Calculated properties

amorphous indium-zinc oxide (2:1 In:Zn), O atom (of a hydroxyl; neighbours Zn at 2.05 Å (which has 4 O), In at 2.21 Å (6 O), Zn at 2.30 Å (5 O); H at 0.996 Å; 1.0 Å from the defect) at interstitial H (charge +1; as a hydroxyl; nearest metals Zn at 2.4 Å, In at 2.7 Å, In at 2.7 Å, Zn at 2.8 Å and In at 2.9 Å), broadened by 1 eV, energy scale aligned to the experimental peak of ZnO by r²SCAN with a full core hole (remark: such values missed their lab check; a learned potential made the glass; includes a lasting rearrangement of the glass) -> O K-edge XANES onset energy at σ = 0.25 Mb 533.55 eV, centroid energy of the O K-edge absorption spectrum between 528 and 548 eV 539.16 eV, O K-edge XAS peak position (1st of 2 peaks) 536.0 eV, energy of the 2nd of 2 maxima in the oxygen K-edge X-ray absorption spectrum 539.0 eV
amorphous In-Ga oxide (In:Ga = 1:5), O atom (neighbours Ga at 1.83 Å (which has 4 O), Ga at 2.01 Å (5 O), In at 2.24 Å (5 O); 3.27 Å from the defect) at an O vacancy (charge 0; the missing O was bonded to 2 In and 2 Ga; nearest metals In at 2.0 Å, In at 2.0 Å, Ga at 2.1 Å, Ga at 2.5 Å and Ga at 3.1 Å), 1 eV broadening, energy scale calibrated to ZnO's measured peak by r²SCAN with half a core hole (remark: such values missed their lab check; a learned potential made the glass) -> O K-edge XANES onset energy at σ = 0.25 Mb 531.74 eV, centroid energy of the O K-edge absorption spectrum between 528 and 548 eV 538.72 eV, O K-edge XAS peak position (1st of 2 peaks) 534.4 eV, energy of the 2nd of 2 maxima in the oxygen K-edge X-ray absorption spectrum 540.3 eV
non-crystalline InGaZnO$_{4}$, O atom (neighbours Ga at 1.85 Å (which has 4 O), Zn at 2.07 Å (5 O), Zn at 2.12 Å (5 O), In at 2.18 Å (6 O)), quenched structure 6, no defects, broadening of 1 eV, energy axis shifted so the ZnO peak matches experiment by LAK with a full core hole on r²SCAN geometries (remark: such values missed their lab check; a learned potential made the glass) -> O K-edge XANES onset energy at σ = 0.25 Mb 532.57 eV, centroid energy of the O K-edge absorption spectrum between 528 and 548 eV 538.39 eV, O K-edge XAS peak position (1st of 2 peaks) 534.5 eV, energy of the 2nd of 2 maxima in the oxygen K-edge X-ray absorption spectrum 538.7 eV
amorphous In-Ga-Zn oxide (In:Ga:Zn = 2:3:1), O atom (of a hydroxyl; neighbours Ga at 1.89 Å (which has 4 O), Ga at 2.11 Å (5 O); H at 0.971 Å; 0.97 Å from the defect) at interstitial H (charge +1; as a hydroxyl; nearest metals Ga at 2.4 Å, Ga at 2.5 Å, Ga at 3.2 Å, Ga at 3.2 Å and In at 3.5 Å), 1 eV broadening, energy scale calibrated to ZnO's measured peak by r²SCAN with half a core hole (remark: such values missed their lab check; a learned potential made the glass; includes a lasting rearrangement of the glass) -> O K-edge XANES onset energy at σ = 0.25 Mb 534.56 eV, centroid energy of the O K-edge absorption spectrum between 528 and 548 eV 540.03 eV, O K-edge XAS peak position (1st of 2 peaks) 537.1 eV, energy of the 2nd of 2 maxima in the oxygen K-edge X-ray absorption spectrum 539.0 eV
amorphous indium-gallium oxide (3:1 In:Ga), O atom (neighbours Ga at 2.02 Å (which has 5 O), In at 2.08 Å (6 O), In at 2.14 Å (6 O), In at 2.64 Å (6 O)), quenched structure 5, no defects, broadening of 1 eV, energy axis shifted so the ZnO peak matches experiment by r²SCAN with half a core hole (remark: such values missed their lab check; a learned potential made the glass) -> O K-edge XANES onset energy at σ = 0.25 Mb 531.21 eV, centroid energy of the O K-edge absorption spectrum between 528 and 548 eV 538.75 eV, O K-edge XAS peak position (1st of 3 peaks) 533.7 eV, energy of the 2nd of 3 maxima in the oxygen K-edge X-ray absorption spectrum 537.2 eV, E$_{peak}$ (O K-edge absorption, peak 3 of 3) 540.8 eV
amorphous indium-zinc oxide (1:2 In:Zn), O atom (of a hydroxyl; neighbours Zn at 2.11 Å (which has 5 O), Zn at 2.13 Å (4 O), In at 2.32 Å (5 O); H at 0.989 Å; 0.99 Å from the defect) at interstitial H (charge +1; as a hydroxyl; nearest metals Zn at 2.4 Å, Zn at 2.5 Å, Zn at 2.6 Å, In at 2.7 Å and Zn at 3.0 Å), broadened by 1 eV, energy scale aligned to the experimental peak of ZnO by r²SCAN with half a core hole (remark: such values missed their lab check; a learned potential made the glass) -> O K-edge XANES onset energy at σ = 0.25 Mb 533.34 eV, centroid energy of the O K-edge absorption spectrum between 528 and 548 eV 539.74 eV, position of the only O K-edge absorption peak 539.2 eV
amorphous multicomponent oxide with In, Ga and Zn cations in a mole ratio of 3:2:1, O atom (neighbours Ga at 1.84 Å (which has 4 O), Ga at 1.86 Å (4 O), Zn at 2.13 Å (4 O), In at 2.62 Å (6 O)), quenched structure 3, no defects, broadening of 1 eV, energy axis shifted so the ZnO peak matches experiment by r²SCAN with a full core hole (remark: such values missed their lab check; a learned potential made the glass) -> O K-edge XANES onset energy at σ = 0.25 Mb 532.47 eV, centroid energy of the O K-edge absorption spectrum between 528 and 548 eV 538.71 eV, O K-edge XAS peak position (1st of 3 peaks) 533.7 eV, energy of the 2nd of 3 maxima in the oxygen K-edge X-ray absorption spectrum 536.4 eV, E$_{peak}$ (O K-edge absorption, peak 3 of 3) 546.1 eV
amorphous gallium-zinc oxide (5:1 Ga:Zn), O atom (neighbours Ga at 1.77 Å (which has 4 O), Ga at 1.78 Å (4 O); 2.84 Å from the defect) at an O vacancy (charge +2; the missing O was bonded to 3 Ga; nearest metals Ga at 2.2 Å, Ga at 2.4 Å, Ga at 2.5 Å, Ga at 2.5 Å and Ga at 2.8 Å), broadened by 1 eV, energy scale aligned to the experimental peak of ZnO by r²SCAN with half a core hole (remark: such values missed their lab check; a learned potential made the glass; includes a lasting rearrangement of the glass) -> O K-edge XANES onset energy at σ = 0.25 Mb 531.76 eV, centroid energy of the O K-edge absorption spectrum between 528 and 548 eV 538.80 eV, O K-edge XAS peak position (1st of 4 peaks) 535.7 eV, energy of the 2nd of 4 maxima in the oxygen K-edge X-ray absorption spectrum 540.4 eV, E$_{peak}$ (O K-edge absorption, peak 3 of 4) 542.5 eV, photon energy of the 4th of 4 absorption maxima at the oxygen K edge 545.3 eV
amorphous indium-zinc oxide (1:1 In:Zn), O atom (neighbours Zn at 1.92 Å (which has 4 O), Zn at 2.01 Å (4 O), In at 2.22 Å (5 O), In at 2.27 Å (6 O)), quenched structure 7, no defects, broadening of 1 eV, energy axis shifted so the ZnO peak matches experiment by r²SCAN with a full core hole (remark: such values missed their lab check; a learned potential made the glass) -> O K-edge XANES onset energy at σ = 0.25 Mb 531.55 eV, centroid energy of the O K-edge absorption spectrum between 528 and 548 eV 538.32 eV, O K-edge XAS peak position (1st of 3 peaks) 534.2 eV, energy of the 2nd of 3 maxima in the oxygen K-edge X-ray absorption spectrum 536.8 eV, E$_{peak}$ (O K-edge absorption, peak 3 of 3) 541.0 eV
amorphous multicomponent oxide with In, Ga and Zn cations in a mole ratio of 2:1:2, O atom (neighbours Ga at 1.91 Å (which has 3 O), Ga at 1.98 Å (5 O), Zn at 2.03 Å (4 O), In at 2.29 Å (6 O); 2.97 Å from the defect) at an O vacancy (charge 0; the missing O was bonded to 1 In, 1 Ga and 1 Zn; nearest metals Ga at 1.6 Å, In at 1.6 Å, Zn at 2.0 Å, In at 3.3 Å and Zn at 3.4 Å), broadened by 1 eV, energy scale aligned to the experimental peak of ZnO by r²SCAN with half a core hole (remark: such values missed their lab check; a learned potential made the glass) -> O K-edge XANES onset energy at σ = 0.25 Mb 531.93 eV, centroid energy of the O K-edge absorption spectrum between 528 and 548 eV 539.17 eV, O K-edge XAS peak position (1st of 2 peaks) 533.8 eV, energy of the 2nd of 2 maxima in the oxygen K-edge X-ray absorption spectrum 540.5 eV
amorphous In-Zn oxide (In:Zn = 1:3), O atom (neighbours Zn at 1.97 Å (which has 4 O), Zn at 2.02 Å (4 O), Zn at 2.04 Å (4 O), In at 2.22 Å (6 O)), defect-free, quenched sample 5, 1 eV broadening, energy scale calibrated to ZnO's measured peak by r²SCAN with a full core hole (remark: such values missed their lab check; a learned potential made the glass) -> O K-edge XANES onset energy at σ = 0.25 Mb 532.02 eV, centroid energy of the O K-edge absorption spectrum between 528 and 548 eV 538.20 eV, O K-edge XAS peak position (1st of 2 peaks) 535.2 eV, energy of the 2nd of 2 maxima in the oxygen K-edge X-ray absorption spectrum 545.2 eV
amorphous In-Ga-Zn oxide (In:Ga:Zn = 1:4:1), O atom (neighbours Ga at 1.86 Å (which has 4 O), Ga at 1.96 Å (3 O), In at 2.14 Å (6 O); 2.28 Å from the defect) at an O vacancy (charge 0; the missing O was bonded to 3 Ga; nearest metals Ga at 1.2 Å, Ga at 1.7 Å, Ga at 3.0 Å, Zn at 3.1 Å and Ga at 3.5 Å), 1 eV broadening, energy scale calibrated to ZnO's measured peak by r²SCAN with a full core hole (remark: such values missed their lab check; a learned potential made the glass) -> O K-edge XANES onset energy at σ = 0.25 Mb 532.39 eV, centroid energy of the O K-edge absorption spectrum between 528 and 548 eV 538.53 eV, O K-edge XAS peak position (1st of 3 peaks) 534.0 eV, energy of the 2nd of 3 maxima in the oxygen K-edge X-ray absorption spectrum 538.5 eV, E$_{peak}$ (O K-edge absorption, peak 3 of 3) 545.8 eV
amorphous gallium-zinc oxide (2:1 Ga:Zn), mean spectrum of 8 random O atoms, quenched structure 4, no defects, broadening of 1 eV, energy axis shifted so the ZnO peak matches experiment by LAK with a full core hole on r²SCAN geometries (remark: such values missed their lab check; a learned potential made the glass) -> O K-edge XANES onset energy at σ = 0.25 Mb 532.50 eV, centroid energy of the O K-edge absorption spectrum between 528 and 548 eV 538.69 eV, position of the only O K-edge absorption peak 534.5 eV
amorphous multicomponent oxide with In, Ga and Zn cations in a mole ratio of 2:1:3, O atom (neighbours Ga at 1.95 Å (which has 5 O), Zn at 2.11 Å (3 O), In at 2.34 Å (5 O), In at 2.36 Å (6 O), In at 2.46 Å (5 O); 2.1 Å from the defect) at an O vacancy (charge 0; the missing O was bonded to 2 In and 1 Zn; nearest metals Zn at 1.3 Å, In at 2.1 Å, In at 2.2 Å, Ga at 2.9 Å and Ga at 3.0 Å), broadened by 1 eV, energy scale aligned to the experimental peak of ZnO by LAK with a full core hole on r²SCAN geometries (remark: such values missed their lab check; a learned potential made the glass) -> O K-edge XANES onset energy at σ = 0.25 Mb 531.48 eV, centroid energy of the O K-edge absorption spectrum between 528 and 548 eV 538.54 eV, O K-edge XAS peak position (1st of 3 peaks) 532.9 eV, energy of the 2nd of 3 maxima in the oxygen K-edge X-ray absorption spectrum 538.1 eV, E$_{peak}$ (O K-edge absorption, peak 3 of 3) 546.0 eV
amorphous multicomponent oxide with In, Ga and Zn cations in a mole ratio of 1:1:2, O atom (of a hydroxyl; neighbours Zn at 1.94 Å (which has 4 O), Zn at 2.14 Å (5 O), Zn at 2.16 Å (4 O); H at 0.967 Å; 0.97 Å from the defect) at interstitial H (charge +1; as a hydroxyl; nearest metals Zn at 2.5 Å, Zn at 2.6 Å, Zn at 2.6 Å, Zn at 2.9 Å and Zn at 3.0 Å), broadened by 1 eV, energy scale aligned to the experimental peak of ZnO by r²SCAN with a full core hole (remark: such values missed their lab check; a learned potential made the glass; includes a lasting rearrangement of the glass) -> O K-edge XANES onset energy at σ = 0.25 Mb 533.14 eV, centroid energy of the O K-edge absorption spectrum between 528 and 548 eV 539.37 eV, O K-edge XAS peak position (1st of 3 peaks) 535.9 eV, energy of the 2nd of 3 maxima in the oxygen K-edge X-ray absorption spectrum 543.5 eV, E$_{peak}$ (O K-edge absorption, peak 3 of 3) 546.0 eV
amorphous indium-gallium oxide (2:1 In:Ga), O atom (neighbours Ga at 1.88 Å (which has 5 O), Ga at 2.04 Å (5 O), In at 2.15 Å (6 O); 2.49 Å from the defect) at an O vacancy (charge 0; the missing O was bonded to 1 In and 2 Ga; nearest metals Ga at 2.0 Å, In at 2.1 Å, Ga at 2.3 Å, In at 2.4 Å and In at 3.2 Å), broadened by 1 eV, energy scale aligned to the experimental peak of ZnO by r²SCAN with half a core hole (remark: such values missed their lab check; a learned potential made the glass) -> O K-edge XANES onset energy at σ = 0.25 Mb 531.45 eV, centroid energy of the O K-edge absorption spectrum between 528 and 548 eV 538.92 eV, O K-edge XAS peak position (1st of 2 peaks) 533.4 eV, energy of the 2nd of 2 maxima in the oxygen K-edge X-ray absorption spectrum 540.6 eV
amorphous indium-zinc oxide (5:1 In:Zn), O atom (neighbours In at 2.11 Å (which has 5 O), In at 2.12 Å (6 O), In at 2.13 Å (4 O); 2.41 Å from the defect) at an O vacancy (charge +2; the missing O was bonded to 4 In; nearest metals In at 2.4 Å, In at 2.4 Å, In at 2.6 Å, In at 2.7 Å and In at 3.6 Å), broadened by 1 eV, energy scale aligned to the experimental peak of ZnO by LAK with a full core hole on r²SCAN geometries (remark: such values missed their lab check; a learned potential made the glass) -> O K-edge XANES onset energy at σ = 0.25 Mb 531.14 eV, centroid energy of the O K-edge absorption spectrum between 528 and 548 eV 538.12 eV, O K-edge XAS peak position (1st of 3 peaks) 533.9 eV, energy of the 2nd of 3 maxima in the oxygen K-edge X-ray absorption spectrum 540.8 eV, E$_{peak}$ (O K-edge absorption, peak 3 of 3) 546.5 eV
amorphous In2O3, O atom (neighbours In at 2.15 Å (which has 5 O), In at 2.16 Å (5 O), In at 2.27 Å (4 O), In at 2.33 Å (6 O); 2.94 Å from the defect) at an O vacancy (charge 0; the missing O was bonded to 3 In; nearest metals In at 1.9 Å, In at 2.0 Å, In at 2.3 Å, In at 2.5 Å and In at 3.4 Å), 1 eV broadening, energy scale calibrated to ZnO's measured peak by r²SCAN with half a core hole (remark: such values missed their lab check; a learned potential made the glass; it may ionize in a larger cell; includes a lasting rearrangement of the glass) -> O K-edge XANES onset energy at σ = 0.25 Mb 531.05 eV, centroid energy of the O K-edge absorption spectrum between 528 and 548 eV 538.00 eV, O K-edge XAS peak position (1st of 2 peaks) 533.2 eV, energy of the 2nd of 2 maxima in the oxygen K-edge X-ray absorption spectrum 538.2 eV
amorphous multicomponent oxide with In, Ga and Zn cations in a mole ratio of 1:2:1, O atom (neighbours Ga at 1.82 Å (which has 4 O), Ga at 1.95 Å (5 O), Ga at 1.98 Å (5 O)), quenched structure 8, no defects, broadening of 1 eV, energy axis shifted so the ZnO peak matches experiment by LAK with a full core hole on r²SCAN geometries (remark: such values missed their lab check; a learned potential made the glass) -> O K-edge XANES onset energy at σ = 0.25 Mb 532.61 eV, centroid energy of the O K-edge absorption spectrum between 528 and 548 eV 538.85 eV, O K-edge XAS peak position (1st of 3 peaks) 534.8 eV, energy of the 2nd of 3 maxima in the oxygen K-edge X-ray absorption spectrum 538.5 eV, E$_{peak}$ (O K-edge absorption, peak 3 of 3) 544.6 eV
amorphous gallium-zinc oxide (1:5 Ga:Zn), O atom (neighbours Zn at 1.91 Å (which has 4 O), Zn at 1.98 Å (4 O), Zn at 1.98 Å (4 O), Zn at 2.04 Å (4 O)), quenched structure 4, no defects, broadening of 1 eV, energy axis shifted so the ZnO peak matches experiment by r²SCAN with a full core hole (remark: such values missed their lab check; a learned potential made the glass) -> O K-edge XANES onset energy at σ = 0.25 Mb 531.80 eV, centroid energy of the O K-edge absorption spectrum between 528 and 548 eV 538.81 eV, O K-edge XAS peak position (1st of 3 peaks) 534.1 eV, energy of the 2nd of 3 maxima in the oxygen K-edge X-ray absorption spectrum 539.0 eV, E$_{peak}$ (O K-edge absorption, peak 3 of 3) 544.7 eV
amorphous multicomponent oxide with In, Ga and Zn cations in a mole ratio of 1:3:6, O atom (neighbours Zn at 1.95 Å (which has 4 O), Zn at 1.96 Å (4 O), Zn at 2.01 Å (4 O), Zn at 2.11 Å (4 O); 2.0 Å from the defect) at an O vacancy (charge +2; the missing O was bonded to 1 Ga and 3 Zn; nearest metals Zn at 2.0 Å, Zn at 2.1 Å, Zn at 2.1 Å, Ga at 2.5 Å and Zn at 3.2 Å), broadened by 1 eV, energy scale aligned to the experimental peak of ZnO by r²SCAN with half a core hole (remark: such values missed their lab check; a learned potential made the glass) -> O K-edge XANES onset energy at σ = 0.25 Mb 531.79 eV, centroid energy of the O K-edge absorption spectrum between 528 and 548 eV 538.80 eV, O K-edge XAS peak position (1st of 4 peaks) 533.6 eV, energy of the 2nd of 4 maxima in the oxygen K-edge X-ray absorption spectrum 536.8 eV, E$_{peak}$ (O K-edge absorption, peak 3 of 4) 541.7 eV, photon energy of the 4th of 4 absorption maxima at the oxygen K edge 545.1 eV
amorphous In-Ga-Zn oxide (In:Ga:Zn = 3:1:2), O atom (of a hydroxyl; neighbours In at 2.12 Å (which has 5 O), In at 2.14 Å (5 O); H at 0.981 Å; 0.98 Å from the defect) at interstitial H (charge +1; as a hydroxyl; nearest metals In at 2.6 Å, In at 2.7 Å, In at 2.7 Å, Zn at 2.9 Å and Ga at 3.0 Å), 1 eV broadening, energy scale calibrated to ZnO's measured peak by LAK with a full core hole on r²SCAN geometries (remark: such values missed their lab check; a learned potential made the glass; the structure isn't a minimum in HSE06) -> O K-edge XANES onset energy at σ = 0.25 Mb 533.15 eV, centroid energy of the O K-edge absorption spectrum between 528 and 548 eV 539.25 eV, O K-edge XAS peak position (1st of 2 peaks) 534.6 eV, energy of the 2nd of 2 maxima in the oxygen K-edge X-ray absorption spectrum 538.4 eV
amorphous In-Zn oxide (In:Zn = 1:5), O atom (neighbours Zn at 2.00 Å (which has 5 O), Zn at 2.01 Å (4 O), In at 2.03 Å (4 O), Zn at 2.08 Å (4 O)), defect-free, quenched sample 6, 1 eV broadening, energy scale calibrated to ZnO's measured peak by r²SCAN with half a core hole (remark: such values missed their lab check; a learned potential made the glass) -> O K-edge XANES onset energy at σ = 0.25 Mb 531.24 eV, centroid energy of the O K-edge absorption spectrum between 528 and 548 eV 538.87 eV, O K-edge XAS peak position (1st of 3 peaks) 534.4 eV, energy of the 2nd of 3 maxima in the oxygen K-edge X-ray absorption spectrum 538.3 eV, E$_{peak}$ (O K-edge absorption, peak 3 of 3) 544.6 eV
amorphous In-Ga oxide (In:Ga = 1:1), O atom (neighbours Ga at 1.96 Å (which has 4 O), Ga at 2.00 Å (4 O), In at 2.15 Å (5 O), In at 2.23 Å (6 O); 2.98 Å from the defect) at an O vacancy (charge +2; the missing O was bonded to 1 In and 2 Ga; nearest metals In at 2.2 Å, Ga at 2.4 Å, Ga at 2.8 Å, In at 2.9 Å and In at 3.4 Å), 1 eV broadening, energy scale calibrated to ZnO's measured peak by r²SCAN with half a core hole (remark: such values missed their lab check; a learned potential made the glass; includes a lasting rearrangement of the glass) -> O K-edge XANES onset energy at σ = 0.25 Mb 532.67 eV, centroid energy of the O K-edge absorption spectrum between 528 and 548 eV 538.80 eV, O K-edge XAS peak position (1st of 3 peaks) 534.4 eV, energy of the 2nd of 3 maxima in the oxygen K-edge X-ray absorption spectrum 536.9 eV, E$_{peak}$ (O K-edge absorption, peak 3 of 3) 539.6 eV